DFT results

| Crystal | System | Theory | Remark | Result |
|---|---|---|---|---|
| solid Co(C13H14) (C13H14 has SMILES c1c[cH-]c(CCCc2ccc[cH-]2)c1) | molecular crystal, space group Pc, 2 formula units per primitive cell | PBE0-D4//rev-vdW-DF2 | the same calculation in rev-vdW-DF2 missed its lab check on differences between like compounds | sublimation energy at 0 K without ZPE 88.3 kJ/mol; molar enthalpy of sublimation at T = 298 K, taken as the electronic sublimation energy minus 2RT 83.4 kJ/mol; van der Waals (D4) contribution to the static-lattice sublimation energy 98.2 kJ/mol |
| *CH2CH2OH → *CH2CHOH + *H over Cu(111) | - | r²SCAN+rVV10//rev-vdW-DF2 | not checked against measurements | reaction energy with each species adsorbed separately 0.06 eV |
| Te-substitutional C in freestanding ML GaTe | - | r²SCAN+rVV10 | not checked against measurements | formation energy when neutral (from graphite and solid Te) 3.94 eV |
| Zn + Ge system (two neutral atoms in free space) | lowest-energy electronic solution found, classical scattering integral over the repulsive part of the pair potential, Zn impact on Ge at rest, energy as E_lab | scalar-relativistic r²SCAN | not checked against measurements | nuclear stopping cross section per target atom at a projectile energy of 190 eV 345 eV Å²; nuclear stopping cross section per target atom at a projectile energy of 570 eV 661 eV Å²; nuclear stopping cross section per target atom at a projectile energy of 1900 eV 1200 eV Å²; nuclear stopping cross section per target atom at a projectile energy of 5701 eV 1840 eV Å² |